Q: What does r2SCAN+rVV10 give for an unsupported (111) nanosheet comprising 5 cationic layers of orthorhombic Pca21-HfO₂ (c as the polar axis, 4 surface oxygen exchanged one-for-one for NH on each side per 45 Å² cell) (remark: the same calculation in HSE06 missed its lab check; sensitive to the arrangement of H; the k-mesh can miss a band edge)?
A: The ionization energy (IE) from the bulk VBM at the face with positive polarization charge is 4.79 eV and the ionization energy from the bulk VBM at the negative polar surface is 6.41 eV.

Task: estimate the r2SCAN ΔSCF on r2SCAN+rVV10 geometries result for a surface In atom (bonded to 5 O; 3.6 Å below the adsorbate-free surface's top heavy atom) beside reacted (3-dimethylaminopropyl)dimethylindium (split into C6H15InN (on O) and CH3 (on In)) on bare non-crystalline InGaZnO₄ (surface concentration Γ = 0.86 nm⁻²) (remark: its lab check passed, but had no case like this; one small patch, and a learned potential made the glass; other products may be lower).
Answer: XPS chemical shift of In 3d5/2 from the substrate component 0.03 eV, ΔBE_initial(In 3d5/2) vs. substrate peak 0.09 eV and screening component of the substrate-referenced indium 3d5/2 binding-energy shift -0.06 eV

Q: What does scalar-relativistic CCSD(T) give for a single gas-phase pair of neutral V and Ag atoms (lowest-energy state found, with respect to the isolated atoms) (remark: not checked against measurements)?
A: The interaction energy at a separation of 1.3 Å is 33.86 eV, the interaction energy at a separation of 1.4 Å is 22.04 eV, the interaction energy at a separation of 1.5 Å is 14.16 eV, the interaction energy at a separation of 1.6 Å is 9.045 eV, the interaction energy at a separation of 2.2 Å is -0.761 eV and the interaction energy at a separation of 2.4 Å is -1.261 eV.

Task: estimate the rev-vdW-DF2 result for the reaction RuOF4* + Si(CH3)3* → RuOF3* + SiF(CH3)3* on Ru(0001) (remark: this method puts whole depositions too far uphill).
Answer: reaction energy relative to isolated adsorbed species, without coadsorbate interactions -0.67 eV

Task: estimate the transition-state theory on HSE06-D3(BJ)//r2SCAN+rVV10 with a ωB97M-V cluster correction result for the etch step (*O)SiF3 + HBr(g) → *OH + SiBrF3(g) (HBr breaking the last Si-O back bond; once the site has reacted with 2 HF) on α-cristobalite SiO2(101) with 4.9 single silanols per nm² (1.63 nm² cell) (remark: r2SCAN+rVV10 missed its lab check on barriers; a higher saddle may lie on the way; the saddle covers only a later part of the step).
Answer: log10 of the rate of passage through the TS in s⁻¹ per free site from the gas-phase reactant at 1 Torr and 25 °C -16.9, log10 of the rate of passage through the TS in s⁻¹ per free site from the gas-phase reactant at 1 Torr and 250 °C -8.9, log10 of the rate of passage through the TS in s⁻¹ per free site from the gas-phase reactant at 1 Torr and 600 °C -4.5, log10 rate constant for passage from the start of the path through the transition state (s⁻¹, T = 25 °C) -9.3 and log10 rate constant for passage from the start of the path through the transition state (s⁻¹, T = 250 °C) 0.3

Task: estimate the rev-vdW-DF2 result for PH₃ adsorbed on the Co/Si-terminated CoSi(100) surface (remark: this method missed its lab check).
Answer: adsorption energy, with more negative values meaning stronger binding -1.66 eV

Task: estimate the RPBE//r2SCAN+rVV10 result for the removal of one surface atom as SiCl3(g) on Si(100)-p(2×2) + 13.5 Cl/nm², adsorbed on the bare buckled-dimer surface (periodic surface cell, 1.18 nm² in area) (remark: not checked against measurements; a rebuilt layer, which a real surface needn't reach; an upper bound).
Answer: removal energy of the most easily removed site found, with surface species providing any ligands 1.25 eV

Q: What does PBEsol on rescaled r2SCAN geometries give for B bound to a monovacancy in Mo [Im3̄m] (remark: not checked against measurements)?
A: The log10 of the vacancy concentration per host atom required to trap 50% of the B at 100 °C is -39.1, the log10 of the vacancy concentration per host atom required to trap 50% of the B at 400 °C is -22.4 and the log10 of the vacancy concentration per host atom required to trap 50% of the B at 800 °C is -14.7.

Q: What does HSE06 give for N_Se in free-standing monolayer 2H-WSe₂ under 4% biaxial tensile strain (remark: a lower bound, as the guest's own compounds aren't counted; not checked against measurements)?
A: The formation energy in charge state 0, W-rich conditions, with N in equilibrium with N₂ gas is 1.09 eV and the formation energy in charge state 0, Se-rich conditions, with N in equilibrium with N₂ gas is 1.99 eV.

Q: What does r2SCAN ΔSCF on r2SCAN+rVV10 geometries give for a C atom (bonded to 3 H and In; one of 2 alike) of intact adsorbed InMe3 on pristine β-Si₃N₄(0001) (surface concentration Γ = 0.67 nm⁻²) (remark: its lab check passed, but had no case like this; the surface is metastable, as it has a lower form; partly dissociated, with a bond stretched by over 18%; at best metastable, as a reacted form is lower)?
A: The C 1s BE (vs. E_vac of the adsorbate-free surface, one-point calibration to experiment) is 289.41 eV.

Q: What does HSE06 give for Si dangling bond with two Si and one O back bonds near the Si(001)/HfO₂ interface (0.6 Å into the Si from interface 2, the lower (001) face of Si against HfO2, total charge 0, reaction: Si• + H2 → Si-H + H) (remark: one path at one site in one model; the released atom ends up bonded, not free; this method missed its lab check)?
A: The initial-state energy on the reaction path, measured from the bare neutral dangling bond and isolated H₂ is 0.27 eV, the ΔETS vs. DB⁰ + H₂(g) is 0.99 eV, the energy of the final state with respect to the neutral dangling bond plus free H₂ is 0.26 eV and the reaction energy from isolated reactants to isolated products is 0.96 eV.

Task: estimate the r2SCAN on r2SCAN+rVV10 geometries result for a P atom (in HP; bonded to H, and to 4 W of the surface) of reacted PH3 (split into HP (on W) and 2 × H (on W)) on clean W(110) surface (surface concentration Γ = 0.88 nm⁻²) (remark: other products may be lower).
Answer: ground-state Bader charge of P -0.30 e, QTAIM charge of P in the presence of the core hole, including the hole's charge -0.73 e and number of electrons gained by the adsorbate on core-hole formation from Bader analysis, which overestimates the charge transfer 0.97